{"formula": "AuAsS2", "sg": "Pm", "xc": "SevenNet-l3i5+D3(BJ) (machine-learned potential)", "remark": "doubtful: it relaxed to a cell whose proportions differ from the given one's by over 8%", "bulk modulus [GPa]": 23}
{"formula": "AlIrMo₆", "sg": "P4/mmm", "xc": "DFT (PBEsol)", "bulk modulus [GPa]": 266}
{"formula": "BaSr2Mg", "sg": "Fm-3m", "xc": "DFT (PBEsol)", "bulk modulus [GPa]": 14}
{"formula": "GaAgZnCa", "sg": "F4̄3m", "xc": "DFT (PBEsol)", "bulk modulus [GPa]": 60}